monoclinic Co₂Pt₃Ni₄ (space group C2/m) was studied in GGA-PBEsol, where its lattice constant a equals 10.96 Å, its unit-cell parameter b equals 3.583 Å and its c equals 5.838 Å.
A Be-for-Zn substitution (Be_Zn) in 2H-zinc sulphide (substitution level 1/18) was studied in HSE06 hybrid DFT, where its lattice constant a equals 3.810 Å, its c equals 6.244 Å, its average distance from the dopant site to its 4 nearest neighbors equals 2.158 Å and its relative change in volume per atom equals -1.768 %.
Within r2SCAN meta-GGA, Ag substituting for Ti (site 1 of 2) in HfZrTi2Si8 (space group Pm) (1 in 4) is found to have a lattice constant a of 7.271 Å, a unit-cell parameter b of 3.619 Å, a c of 7.453 Å, an average distance from the dopant site to its 10 nearest neighbors of 2.807 Å and a relative change in volume per atom of 3.048 %.
Al substituting for Ge in CaLaPd4Ge2 (space group P-6m2) (1 in 8) was studied in r2SCAN meta-GGA, where its lattice constant a equals 4.368 Å, its c equals 9.752 Å, its average distance from the dopant site to its 6 nearest neighbors equals 2.583 Å and its relative change in volume per atom equals 0.125 %.
Within r2SCAN meta-GGA, an Al-for-Be substitution (Al_Be) in hexagonal NaBeP (space group P6̄m2) (x_Al = 8.33%) is found to have a lattice constant a of 3.690 Å, a c of 4.466 Å, an average distance from the dopant site to its 3 nearest neighbors of 2.270 Å and a relative change in volume per atom of 1.611 %.
Within GGA-PBEsol, Ga substituting for Pt (site 1 of 3) in Pt5Ni4Cu (space group P4/mmm) (10% Ga) is found to have a lattice constant a of 2.683 Å, a c of 17.82 Å, an average distance from the dopant site to its 12 nearest neighbors of 2.613 Å and a relative change in volume per atom of -0.819 %.
Within GGA-PBEsol, Se substituting for O (2-fold site) in CoVO4 (space group Cmcm) (1 in 24) is found to have a lattice constant a of 5.435 Å, a unit-cell parameter b of 8.275 Å, a c of 5.765 Å, an average distance from the dopant site to its 2 nearest neighbors of 2.220 Å and a relative change in volume per atom of 2.630 %.
Within r2SCAN meta-GGA, trigonal YAlSi (space group P31m) is found to have a lattice constant a of 7.006 Å and a c of 4.126 Å.
A Ga-for-Pb substitution (Ga_Pb) (site 5 of 5) in monoclinic Pb₅Sn₂Se₂Te₅ (space group Cm) (substitution level 1/15) was studied in r2SCAN meta-GGA, where its lattice constant a equals 7.756 Å, its unit-cell parameter b equals 4.485 Å, its c equals 25.98 Å, its average distance from the dopant site to its 6 nearest neighbors equals 3.138 Å and its relative change in volume per atom equals -1.351 %.
A Br-for-Se substitution (Br_Se) (site 3 of 5) in monoclinic ordered GeS₀.₁₂₅Se₀.₈₇₅ (space group Pm) (substitution level 1/14) was studied in r2SCAN+rVV10, where its lattice constant a equals 4.493 Å, its unit-cell parameter b equals 7.517 Å, its c equals 10.98 Å, its average distance from the dopant site to its 3 nearest neighbors equals 2.901 Å and its relative change in volume per atom equals -0.749 %.
monoclinic Sc₆AsSe₅ (space group C2/m) was studied in r2SCAN meta-GGA, where its lattice constant a equals 6.706 Å, its unit-cell parameter b equals 11.63 Å, its c equals 6.710 Å, its crystal density equals 4.977 g/cm3, its mean nearest-neighbour distance equals 2.678 Å and its mean nearest-neighbour (NN) distance of arsenic for a coordination number of 6 equals 2.635 Å.
A Nb-for-Zr substitution (Nb_Zr) in hexagonal ZrNiGa (space group P6̄2m) (substitution level 1/9) was studied in r2SCAN meta-GGA, where its lattice constant a equals 6.810 Å, its c equals 3.450 Å, its average distance from the dopant site to its 11 nearest neighbors equals 2.761 Å and its relative change in volume per atom equals -0.951 %.
Within r2SCAN meta-GGA, orthorhombic BaPdPb₃ (space group Fmm2) is found to have a lattice constant a of 7.219 Å, a unit-cell parameter b of 7.226 Å, a c of 11.53 Å, a crystal density of 9.559 g/cm3, a mean nearest-neighbour distance of 2.947 Å and a mean nearest-neighbour (NN) distance of barium for a coordination number of 17 of 3.872 Å.
A Hg-for-In substitution (Hg_In) (site 1 of 2) in triclinic CuIn₂Se₃Cl (space group P1) (substitution level 1/10) was studied in r2SCAN meta-GGA, where its lattice constant a equals 5.719 Å, its unit-cell parameter b equals 5.838 Å, its c equals 6.968 Å, its average distance from the dopant site to its 4 nearest neighbors equals 2.732 Å and its relative change in volume per atom equals -0.816 %.
A P-for-As substitution (P_As) (3-fold site) in triclinic arsenic tritelluride (space group P1̄) (substitution level 1/20) was studied in rVV10, where its lattice constant a equals 4.125 Å, its unit-cell parameter b equals 7.559 Å, its c equals 10.20 Å, its average distance from the dopant site to its 3 nearest neighbors equals 2.635 Å and its relative change in volume per atom equals -0.250 %.
tetragonal Ag₂MoTe₄ (space group P4̄2m) was studied in r2SCAN+rVV10, where its lattice constant a equals 6.093 Å, its mean nearest-neighbour distance equals 2.629 Å and its mean nearest-neighbour (NN) distance of silver for a coordination number of 6 equals 2.835 Å.